First-principles data

| compound | theory | remark | result |
|---|---|---|---|
| single Mo adatom on the Rh(100) surface | transition-state theory on PBEsol with r2SCAN+rVV10's prefactor | the same calculation in r2SCAN+rVV10 missed its lab check on barriers | surface-diffusion hop rate per path, lowest-barrier direction, 25 °C 9.5e-10 s⁻¹; surface-diffusion hop rate per path, lowest-barrier direction, 100 °C 2.1e-05 s⁻¹; surface-diffusion hop rate per path, lowest-barrier direction, 250 °C 1.8 s⁻¹; surface-diffusion hop rate per path, lowest-barrier direction, 400 °C 990 s⁻¹ |
| Mo monomer on Cu(111) with a quarter of the first-layer atoms replaced by Ge | transition-state theory on PBEsol with r2SCAN+rVV10's prefactor | not checked against measurements; the added element's arrangement is assumed | surface-diffusion hop rate per path, lowest-barrier direction, 25 °C 3.1e+10 s⁻¹; surface-diffusion hop rate per path, lowest-barrier direction, 100 °C 7.2e+10 s⁻¹ |